Computed values

Task: estimate the harmonic transition-state theory on RPBE//rev-vdW-DF2 result for the reaction Ti(N(CH3)2)2Cl2* → Ti(N(CH3)2)Cl2* + N(CH3)2* on Si-terminated C54-TiSi2(111) precovered with 17.6 Ti per nm² (in-plane cell area 1.36 nm²) (remark: the program warned about an electronic state; an adsorbed state may be short-lived; it may split as it lands; may be too fast, as any rise to the separated fragments isn't counted).
Answer: log10 k$_f$(200 °C) in s⁻¹ 12.4, log10 k$_f$(300 °C) in s⁻¹ 12.6 and log10 k$_f$(400 °C) in s⁻¹ 12.7

Q: What does harmonic transition-state theory on r2SCAN+rVV10//rev-vdW-DF2 give for the reaction ZrI$_4$* + AlI$_3$* → AlI$_4$* + ZrI$_3$* on D0₂₃-structured ZrAl$_3$(110) with Al termination (remark: the same calculation in rev-vdW-DF2 missed its lab check on barriers; the path's real top is probably higher; only an estimate, as no saddle converged; further bonds break past the saddle)?
A: The log₁₀(k$_1$/s⁻¹), forward step, per site with θ = 1 for each adsorbed reactant, T = 200 °C is -1.8, the log₁₀(k$_1$/s⁻¹), forward step, per site with θ = 1 for each adsorbed reactant, T = 300 °C is 1.0, the log₁₀(k$_1$/s⁻¹), forward step, per site with θ = 1 for each adsorbed reactant, T = 400 °C is 2.9 and the base-10 logarithm of the per-site reverse rate constant in s⁻¹ at 300 °C and unit coverages is 13.1.

Q: What does harmonic transition-state theory on rev-vdW-DF2 give for (CH$_3$)$_3$CNH$_2$(ads) → CH$_3$C(CH$_2$)(CH$_3$)NH$_2$(ads) + H(ads) on Rh(111) at a F precoverage of 9.9 nm⁻² (in-plane cell area 1.01 nm²) (remark: this method missed its lab check on clean surfaces' barriers; may be too fast, as any rise to the separated fragments isn't counted)?
A: The log10 k$_f$(200 °C) in s⁻¹ is 8.1, the log10 k$_f$(300 °C) in s⁻¹ is 8.9 and the log10 k$_f$(400 °C) in s⁻¹ is 9.4.

Task: estimate the harmonic transition-state theory on optB88-vdW//rev-vdW-DF2 result for the surface reaction SiH$_2$I$_2$* → SiHI$_2$* + H* over PtSi(011), Si-terminated, axes b < a < c, with a preadsorbed Cl density of 6.3 per nm² (in-plane cell area 1.58 nm²) (remark: the same calculation in rev-vdW-DF2 missed its lab check on clean surfaces' barriers; the surface itself rearranges).
Answer: log10 k$_f$(200 °C) in s⁻¹ -3.1, log10 k$_f$(300 °C) in s⁻¹ -0.5, log10 k$_f$(400 °C) in s⁻¹ 1.3, base-10 logarithm of the per-site reverse rate constant in s⁻¹ at 300 °C and unit coverages 3.4 and log10 of the probability of reaction per impinging gas molecule at 300 °C, provided the layer does not block it -13.7